Task: estimate the r2SCAN+rVV10 result for tetragonal RuBi4 [P4/nbm].
Answer: bare Drude plasma energy 3.56 eV, minimum unscreened plasma energy over polarizations 3.05 eV, lowest plasmon energy ħω_pl 16.17 eV, percentage of solar radiation absorbed by an opaque slab 40 %, visible light transmission (VLT) through a 10 nm film 15 % and energy width ΔE of the hyperbolic window 0.00 eV

Q: What does r²SCAN give for orthorhombic Hf2AuC [Cmcm]?
A: The bare Drude plasma energy is 3.54 eV, the minimum unscreened plasma energy over polarizations is 2.87 eV, the lowest plasmon energy ħω_pl is 15.89 eV, the percentage of solar radiation absorbed by an opaque slab is 48 %, the visible light transmission (VLT) through a 10 nm film is 28 % and the energy width ΔE of the hyperbolic window is 0.00 eV.

Task: estimate the r²SCAN result for hexagonal Y2Ir7B3 [P6/mmm].
Answer: bare Drude plasma energy 2.92 eV, lowest plasmon energy ħω_pl 18.05 eV, percentage of solar radiation absorbed by an opaque slab 43 %, visible light transmission (VLT) through a 10 nm film 20 %, energy width ΔE of the hyperbolic window 0.00 eV and absorptive part ε2 of the interband dielectric function averaged from 800 to 2500 nm 39

Task: estimate the r²SCAN result for orthorhombic YRuSi2 [Pnma].
Answer: bare Drude plasma energy 2.72 eV, minimum unscreened plasma energy over polarizations 1.94 eV, lowest plasmon energy ħω_pl 18.24 eV, plasmonic figure of merit −ε′/ε″ at 633 nm 0.01, percentage of solar radiation absorbed by an opaque slab 46 % and visible light transmission (VLT) through a 10 nm film 31 %

Q: What does r²SCAN give for tetragonal WPd6Ag [P4/mmm]?
A: The bare Drude plasma energy is 3.28 eV, the minimum unscreened plasma energy over polarizations is 1.60 eV, the lowest plasmon energy ħω_pl is 21.93 eV, the plasmonic figure of merit −ε′/ε″ at 633 nm is 0.14, the percentage of solar radiation absorbed by an opaque slab is 35 % and the visible light transmission (VLT) through a 10 nm film is 11 %.

Q: What does r²SCAN give for orthorhombic MgZr2In3 [Cmmm]?
A: The bare Drude plasma energy is 4.16 eV, the minimum unscreened plasma energy over polarizations is 3.58 eV, the lowest plasmon energy ħω_pl is 13.56 eV, the percentage of solar radiation absorbed by an opaque slab is 47 %, the visible light transmission (VLT) through a 10 nm film is 21 % and the energy width ΔE of the hyperbolic window is 0.00 eV.

Task: estimate the r2SCAN+rVV10 result for cubic Ba3GaO [Pm-3m].
Answer: bare Drude plasma energy 2.91 eV, lowest plasmon energy ħω_pl 6.24 eV, percentage of solar radiation absorbed by an opaque slab 57 %, visible light transmission (VLT) through a 10 nm film 46 % and absorptive part ε2 of the interband dielectric function averaged from 800 to 2500 nm 11

Q: What does r2SCAN+rVV10 give for monoclinic BaLa4S5 [C2/m]?
A: The bare Drude plasma energy is 4.24 eV, the minimum unscreened plasma energy over polarizations is 3.67 eV, the lowest plasmon energy ħω_pl is 2.07 eV, the width of the transparency window above the plasmon is 0.00 eV, the plasmonic figure of merit −ε′/ε″ at 633 nm is 0.65 and the percentage of solar radiation absorbed by an opaque slab is 44 %.

Task: estimate the r²SCAN result for tetragonal AgO [P42/mmc].
Answer: bare Drude plasma energy 3.34 eV, minimum unscreened plasma energy over polarizations 2.92 eV, lowest plasmon energy ħω_pl 1.63 eV, width of the transparency window above the plasmon 0.38 eV, percentage of solar radiation absorbed by an opaque slab 53 % and visible light transmission (VLT) through a 10 nm film 69 %

Q: What does r²SCAN give for orthorhombic YRhB4 [Pbam]?
A: The bare Drude plasma energy is 2.79 eV, the minimum unscreened plasma energy over polarizations is 2.26 eV, the lowest plasmon energy ħω_pl is 20.40 eV, the percentage of solar radiation absorbed by an opaque slab is 54 %, the visible light transmission (VLT) through a 10 nm film is 30 % and the energy width ΔE of the hyperbolic window is 0.00 eV.

Q: What does r2SCAN+U give for tetragonal Mg6CrVO8 [P4/mmm]?
A: The bare Drude plasma energy is 1.68 eV, the minimum unscreened plasma energy over polarizations is 0.20 eV, the lowest plasmon energy ħω_pl is 1.34 eV, the width of the transparency window above the plasmon is 2.92 eV, the percentage of solar radiation absorbed by an opaque slab is 83 % and the visible light transmission (VLT) through a 10 nm film is 97 %.

Task: estimate the r²SCAN result for Mg6PdCu2 [Immm].
Answer: bare Drude plasma energy 5.22 eV, minimum unscreened plasma energy over polarizations 4.90 eV, lowest plasmon energy ħω_pl 10.83 eV, plasmonic figure of merit −ε′/ε″ at 633 nm 1.7, percentage of solar radiation absorbed by an opaque slab 19 % and visible light transmission (VLT) through a 10 nm film 28 %

Q: What does r²SCAN give for tetragonal CrCo3Ni4 [I4/mmm]?
A: The bare Drude plasma energy is 4.20 eV, the minimum unscreened plasma energy over polarizations is 3.63 eV, the lowest plasmon energy ħω_pl is 12.03 eV, the plasmonic figure of merit −ε′/ε″ at 633 nm is 0.37, the percentage of solar radiation absorbed by an opaque slab is 31 % and the visible light transmission (VLT) through a 10 nm film is 14 %.

Task: estimate the r²SCAN result for tetragonal TiZn2Sn [P4/mmm].
Answer: bare Drude plasma energy 4.81 eV, minimum unscreened plasma energy over polarizations 4.67 eV, lowest plasmon energy ħω_pl 14.84 eV, percentage of solar radiation absorbed by an opaque slab 48 %, visible light transmission (VLT) through a 10 nm film 23 % and energy width ΔE of the hyperbolic window 0.00 eV

Task: estimate the r2SCAN+rVV10 result for orthorhombic Mg5BiSb2 [Immm].
Answer: bare Drude plasma energy 3.03 eV, minimum unscreened plasma energy over polarizations 2.65 eV, lowest plasmon energy ħω_pl 13.59 eV, percentage of solar radiation absorbed by an opaque slab 53 %, visible light transmission (VLT) through a 10 nm film 28 % and energy width ΔE of the hyperbolic window 0.00 eV

Q: What does r²SCAN give for tetragonal RhZnAl2 [I-4m2]?
A: The bare Drude plasma energy is 5.85 eV, the minimum unscreened plasma energy over polarizations is 4.83 eV, the lowest plasmon energy ħω_pl is 17.22 eV, the percentage of solar radiation absorbed by an opaque slab is 46 %, the visible light transmission (VLT) through a 10 nm film is 32 % and the energy width ΔE of the hyperbolic window is 0.00 eV.

Task: estimate the r²SCAN result for orthorhombic Fe4Ni [Fmmm].
Answer: bare Drude plasma energy 6.61 eV, minimum unscreened plasma energy over polarizations 6.26 eV, lowest plasmon energy ħω_pl 7.05 eV, plasmonic figure of merit −ε′/ε″ at 633 nm 0.14, percentage of solar radiation absorbed by an opaque slab 36 % and visible light transmission (VLT) through a 10 nm film 24 %

Task: estimate the r²SCAN result for tetragonal Mg3Pd12Sn [P4/mmm].
Answer: bare Drude plasma energy 3.98 eV, minimum unscreened plasma energy over polarizations 3.48 eV, plasmonic figure of merit −ε′/ε″ at 633 nm 0.29, percentage of solar radiation absorbed by an opaque slab 34 %, visible light transmission (VLT) through a 10 nm film 22 % and energy width ΔE of the hyperbolic window 0.00 eV

Task: estimate the r²SCAN result for Y2Cu2B2CN [P4mm].
Answer: bare Drude plasma energy 3.78 eV, minimum unscreened plasma energy over polarizations 2.74 eV, lowest plasmon energy ħω_pl 17.22 eV, plasmonic figure of merit −ε′/ε″ at 633 nm 0.66, percentage of solar radiation absorbed by an opaque slab 46 % and visible light transmission (VLT) through a 10 nm film 46 %

Task: estimate the r2SCAN+rVV10 result for Ni2CoS6 [C2/m].
Answer: bare Drude plasma energy 2.53 eV, minimum unscreened plasma energy over polarizations 1.61 eV, lowest plasmon energy ħω_pl 22.01 eV, percentage of solar radiation absorbed by an opaque slab 51 %, visible light transmission (VLT) through a 10 nm film 29 % and energy width ΔE of the hyperbolic window 0.00 eV

Task: estimate the r²SCAN result for orthorhombic LiCu6Al6 [Immm].
Answer: bare Drude plasma energy 5.13 eV, minimum unscreened plasma energy over polarizations 4.82 eV, lowest plasmon energy ħω_pl 15.83 eV, plasmonic figure of merit −ε′/ε″ at 633 nm 0.59, percentage of solar radiation absorbed by an opaque slab 30 % and visible light transmission (VLT) through a 10 nm film 21 %

Q: What does r²SCAN give for hexagonal Mg3Pd2CuIn3 [P-62m]?
A: The bare Drude plasma energy is 5.80 eV, the minimum unscreened plasma energy over polarizations is 5.69 eV, the lowest plasmon energy ħω_pl is 12.23 eV, the plasmonic figure of merit −ε′/ε″ at 633 nm is 1.3, the percentage of solar radiation absorbed by an opaque slab is 26 % and the visible light transmission (VLT) through a 10 nm film is 30 %.

Task: estimate the r2SCAN+rVV10 result for tetragonal La4Ni3Bi8 [P-4m2].
Answer: bare Drude plasma energy 3.59 eV, minimum unscreened plasma energy over polarizations 1.10 eV, lowest plasmon energy ħω_pl 13.45 eV, percentage of solar radiation absorbed by an opaque slab 43 %, visible light transmission (VLT) through a 10 nm film 39 % and energy width ΔE of the hyperbolic window 0.00 eV

Task: estimate the r²SCAN result for hexagonal LaRhPdSn [P-6m2].
Answer: bare Drude plasma energy 4.58 eV, minimum unscreened plasma energy over polarizations 3.01 eV, lowest plasmon energy ħω_pl 11.98 eV, plasmonic figure of merit −ε′/ε″ at 633 nm 0.12, percentage of solar radiation absorbed by an opaque slab 43 % and visible light transmission (VLT) through a 10 nm film 36 %